Simulation summary

reaction Ru(CH2CHCHCH2)(PhEt)* + O* → Ru(CH2CHCCH2)(PhEt)* + OH* on Ru(10-15), PhEt: ethylbenzene / r²SCAN+rVV10//rev-vdW-DF2 (remark: the same calculation in rev-vdW-DF2 missed its lab check) / energy barrier measured from the isolated adsorbed reactants: 2.26 eV
Mo(OH)(ad) + H(ad) → Mo(ad) + H₂O(ad) on Mo(110) / rev-vdW-DF2 (remark: this method missed its lab check; the saddle is only one stage's, and another may be higher; DFT didn't follow the whole path) / energy barrier measured from the isolated adsorbed reactants: 1.42 eV